Calculated properties

compound; space group; theory; result
HfSb4Sc3; Cmmm, orthorhombic; r2SCAN+rVV10; "unscreened intraband plasma energy 3.74 eV; lowest of the three principal unscreened plasma energies 3.68 eV; first (lowest) plasmon energy 16.34 eV; solar absorptance of an opaque sample 56 %; visible light transmittance of a 10 nm film 28 %; hyperbolic spectral bandwidth Δ(ħω) 0.00 eV"
NO2SrTa; Ama2, orthorhombic; r²SCAN; "Vzz at the Ta nucleus 14.3 ×10²¹ V/m²; quadrupole asymmetry parameter for tantalum 0.38; Ta quadrupolar coupling constant CQ (absolute value) 1093 MHz; max. NQR freq. (Ta) 231 MHz"
As6La4Rh7; Im-3m, cubic; r²SCAN; "Re εr at 633 nm wavelength -1.8; imaginary part of the dielectric function at 633 nm 16"
AuBaISr; R3m, rhombohedral; r2SCAN+rVV10; "conduction-band density-of-states effective mass 1.4 m_0; CB effective density of states at 300 K 4.3e+19 cm⁻³; energy separation between the two lowest conduction bands 0.74 eV; effective mass of a hole (m*h) 0.22 m_0; hole DOS mass mdh 1.3 m_0; effective density of states for holes at T = 300 K 3.8e+19 cm⁻³"